Crystal  Symmetry  Case  Method  Seebeck coefficient at 300 K (doping 1e+18 per cm³) [μV/K]  Seebeck coefficient at 300 K (doping 1e+19 per cm³) [μV/K]  Seebeck coefficient at 300 K (doping 1e+20 per cm³) [μV/K]  Seebeck coefficient at 300 K (doping 1e+21 per cm³) [μV/K]
tetragonal BiCa2  I4/mmm  mobile electrons  HSE06 + spin-orbit coupling  -510  -313  -129  -30